First-principles data

When wurtzite ZnS with Mg on 33.3% of the cation sites (stress-free, one quasi-random Zn32Mg16S48 cell) is calculated with r²SCAN+rVV10, the density is 3.411 g/cm3, the effective polar phonon frequency normal to the c axis is 301 cm^-1 and the c-axis effective polar phonon wavenumber is 295 cm^-1.
When randomly placed Rh atoms on Co sites in CoSi2 [Fm-3m] (12.1 per 100 lattice sites, or 36% of the Co sites) is calculated with DFT-PBEsol, the density is 5.46 g/cm3 and the volumetric strain with respect to the ideal crystal with an equal number of sites (error bar of at least 0.5 percentage points) is 6.2 %.
We ran r²SCAN+rVV10 on N,H-codoped monoclinic ZrO2 (P21/c) with N on 1.56% and H on 1.56% of anion sites (Zr32O62NH supercell, cell shape and volume relaxed to zero stress) and found that its density is 5.805 g/cm3 and its effective frequency of the polar phonons is 355 cm^-1.
We ran rev-vdW-DF2 on solid Ho(O2CtBu)3 (chain structure, space group P63/m, an ordered model of a disordered crystal) (remark: the volume may be wrong, to judge by measurements) and found that its density is 1.743 g/cm3, its lattice constant a is 10.295 Å, its lattice constant c is 9.723 Å and its lowest zone-center optical phonon frequency is 1 cm^-1.
When monoclinic (P21/c) Hf0.25Zr0.75O2 with Ga on 12.5% of the cation sites and compensating vacancies on 3.12% of the O sites (stress-free, one quasi-random Zr21Hf7Ga4O62 cell) is calculated with r²SCAN+rVV10, the density is 6.680 g/cm3 and the effective frequency of the polar phonons is 345 cm^-1.
We ran rev-vdW-DF2 on solid Ti(C3H9SSi)2(C5H5)2 (C3H9SSi has SMILES C[Si](C)(C)[S-]) (molecular crystal, space group P21/c, 8 formula units per primitive cell) and found that its density is 1.317 g/cm3 and its unique-axis length is 13.633 angstrom.
When Zr randomly substituted for Mo in cubic Mo (molybdenum) [Im-3m] (defect-to-lattice-site ratio 6.0:100) is calculated with DFT-PBEsol, the density is 10.3 g/cm3 and the volumetric strain with respect to the ideal crystal with an equal number of sites (error bar of at least 0.5 percentage points) is 1.8 %.